DFT results

gaseous Ti(GeH3)Cl3, name: trichloro(germyl)titanium; binary-encounter-Bethe (BEB) theory on Hartree-Fock orbitals with an ωB97M-V threshold (remark: not checked against measurements; Hartree-Fock's electronic state may differ from DFT's); total cross section for ionization by electron impact at 70 eV: 16.2 Å²; total cross section for ionization by electron impact at 100 eV: 15.6 Å²; total cross section for ionization by electron impact at 200 eV: 12.1 Å²; total cross section for ionization by electron impact at 500 eV: 6.98 Å²; total cross section for ionization by electron impact at 1000 eV: 4.20 Å²
gaseous W(CO)4(PF3), name: tetracarbonyl(trifluorophosphine)tungsten; binary-encounter-Bethe (BEB) theory on Hartree-Fock orbitals with an ωB97M-V threshold (remark: not checked against measurements; its ionization threshold is unsure; Hartree-Fock's electronic state may differ from DFT's); total cross section for ionization by electron impact at 70 eV: 19.5 Å²; total cross section for ionization by electron impact at 100 eV: 20.1 Å²; total cross section for ionization by electron impact at 200 eV: 17.3 Å²; total cross section for ionization by electron impact at 500 eV: 10.9 Å²; total cross section for ionization by electron impact at 1000 eV: 6.84 Å²
gaseous MgCpH, name: (cyclopentadienyl)hydridomagnesium; binary-encounter-Bethe (BEB) theory on Hartree-Fock orbitals with an ωB97M-V threshold (remark: not checked against measurements); total cross section for ionization by electron impact at 70 eV: 13.7 Å²; total cross section for ionization by electron impact at 100 eV: 13.0 Å²; total cross section for ionization by electron impact at 200 eV: 10.0 Å²; total cross section for ionization by electron impact at 500 eV: 5.78 Å²; total cross section for ionization by electron impact at 1000 eV: 3.48 Å²
gaseous GeH(SiH3), name: hydrido(silyl)germanium; binary-encounter-Bethe (BEB) theory on Hartree-Fock orbitals with an ωB97M-V threshold (remark: not checked against measurements); total cross section for ionization by electron impact at 70 eV: 8.98 Å²; total cross section for ionization by electron impact at 100 eV: 8.14 Å²; total cross section for ionization by electron impact at 200 eV: 5.83 Å²; total cross section for ionization by electron impact at 500 eV: 3.16 Å²; total cross section for ionization by electron impact at 1000 eV: 1.85 Å²
gaseous MnH2, name: manganese dihydride; binary-encounter-Bethe (BEB) theory on Hartree-Fock orbitals with an ωB97M-V threshold (remark: not checked against measurements; Hartree-Fock's electronic state may differ from DFT's); total cross section for ionization by electron impact at 70 eV: 4.56 Å²; total cross section for ionization by electron impact at 100 eV: 4.35 Å²; total cross section for ionization by electron impact at 200 eV: 3.49 Å²; total cross section for ionization by electron impact at 500 eV: 2.15 Å²; total cross section for ionization by electron impact at 1000 eV: 1.35 Å²